Computed values

pre-perovskite PTO, temperature: 300
functional: Boltzmann equation in r2SCAN
Tr(κL)/3 at room temperature from DFT (r2SCAN) and the Boltzmann transport equation: 1.63 W/mK
lowest directional κL at room temperature (r2SCAN): 1.05 W/mK
κL,max/κL,min (r2SCAN, 300 K): 2.6
mean fractional phonon linewidth ⟨Γ/ω⟩ at room temperature from r²SCAN: 5.3 %
off-diagonal fraction κOD/κL at room temperature (BTE, r2SCAN): 30.84 %
experiment: PbTiO3 (P4mm): thermal conductivity 2 W/(m K) (single crystal)